DFT results

At the HISS level, Al3Rh2Mn (space group P4/mmm, tetragonal) (biaxially strained by -0.75% in the (001) plane) shows a density of states within about 0.2 eV of the Fermi level of 0.203 states/eV per atom, a spin polarisation near the Fermi level of -40.42 %, a largest spin moment on one atom of 3.819 μB, an energy relative to the unstrained cell of 1.242 meV/atom and a mean in-plane stress, positive in tension of -1.851 GPa. At the MS1 level, ThCu2Sb2 (space group P-3m1, trigonal) (remark: doubtful: the cell isn't fully relaxed) shows a density of states within about 0.2 eV of the Fermi level of 0.187 states/eV per atom.